Calculated properties

When the etch step (*Si)2(*SiCl)Si• + CH3F(g) → (*Si)2(*SiCl)SiF + CH3(g) (the dangling bond taking F from CH3F) on chlorine-passivated Si(100)-2×1 surface with one chlorine atom on each dimer atom (1.18 nm² supercell) is calculated with r2SCAN+rVV10, the change in the cell's outward dipole (at the transition state, from the surface before the step) is 0.48 e Å, the Hirshfeld charge of the reacting Si atom (at the transition state) is 0.10 e, the Hirshfeld charge of the reacting C atom (at the transition state) is 0.02 e, the Hirshfeld charge of the reacting F atom (at the transition state) is -0.07 e and the change in the cell's outward dipole (after the step, with any gaseous product gone, from the surface before the step) is -0.07 e Å.